Calculated properties

[PBEsol] HfTa₄C₅ (100) (C2/m, #12), 18.3 Å film: theoretical E_gap = 0.00 eV
[r2SCAN] Cd₄IBr₅Cl₂, free-standing 2D crystal (remark: doubtful): electron affinity χ = 3.56 eV